| Compound | Case | Method | Remark | out-of-plane IR intensity per cell [km/mol] |
|---|---|---|---|---|
| NH₂/NH-terminated β-Si₃N₄(101̄0) (4.5 NH₂ nm⁻², 4.5 NH nm⁻²) | band of the rock of CH3 bonded to N (the 2nd highest in wavenumber of 3 such; 3 modes per cell) at the reacting site after the step N-H* + Hf(NMe2)4 → N-Hf(NMe2)3* + HNMe2, 1.3 nm² cell | rev-vdW-DF2 | not checked against measurements; the product may have lower forms | 6.2 |
| α-cristobalite SiO₂(101) slab bearing 4.9 single silanols (≡Si-OH) per square nanometer of surface | band of the Si-O stretch of OH bonded to Si (mixed with the motion of the slab's own bonds; one mode per cell) at the reacting site after the step O-HfCl3* + H2 → O-HfHCl2* + HCl (earlier: HfCl4 binds at O-H and loses Cl as HCl), 1.6 nm² cell | rev-vdW-DF2 | not checked against measurements; the product may have lower forms | 16 |